Within r2SCAN, Ta4AlC3 MAX phase is found to have an a-axis lattice constant of 3.125 Å and a lattice constant c of 24.18 Å. In experiments on it, a = 3.09, c = 23.7 Å (β).

Substitutional thallium on the silicon site (TlSi) in a sheet of ScSiSe3 (on 1 of 8 sublattice sites) was studied in HSE06, where its a-axis lattice constant equals 6.551 Å, its thickness between the outermost atoms equals 3.538 Å, its average distance from the dopant site to its 4 nearest neighbors equals 2.628 Å and its relative change in area per atom equals 1.652 %.

Within r2SCAN, K substituting for Sr in CsSrCO3F in Amm2 (1 in 4) is found to have an a-axis lattice constant of 4.974 Å, a b-axis length of 5.445 Å, a lattice constant c of 9.442 Å, an average distance from the dopant site to its 8 nearest neighbors of 2.808 Å and a lattice volume change on a per-atom basis of 3.475 %.

Within r2SCAN, substitutional phosphorus on the silicon site (PSi) (site 11 of 11) in Ge5Si11 in Cm (on 1 of 22 sublattice sites) is found to have an a-axis lattice constant of 25.36 Å, a b-axis length of 3.896 Å, a lattice constant c of 6.742 Å, an average distance from the dopant site to its 4 nearest neighbors of 2.367 Å and a lattice volume change on a per-atom basis of -0.614 %.

Within r2SCAN, substitutional arsenic on the antimony site (AsSb) in half-Heusler LuPtSb (on 1 of 8 sublattice sites) is found to have an a-axis lattice constant of 6.473 Å, an average distance from the dopant site to its 4 nearest neighbors of 2.802 Å and a lattice volume change on a per-atom basis of -0.895 %.

Pt2CuZn in I4/mmm was studied in r2SCAN, where its a-axis lattice constant equals 3.974 Å and its lattice constant c equals 6.987 Å.

Within r2SCAN, substitutional niobium on the molybdenum site (NbMo) in MoNi5 in F-43m (on 1 of 4 sublattice sites) is found to have an a-axis lattice constant of 6.484 Å, an average distance from the dopant site to its 16 nearest neighbors of 2.734 Å and a lattice volume change on a per-atom basis of 0.657 %.

Within r2SCAN, substitutional gallium on the aluminum site (GaAl) in In2AlBP4 in Amm2 (on 1 of 4 sublattice sites) is found to have an a-axis lattice constant of 3.833 Å, a b-axis length of 7.662 Å, a lattice constant c of 11.16 Å, an average distance from the dopant site to its 4 nearest neighbors of 2.352 Å and a lattice volume change on a per-atom basis of -0.072 %.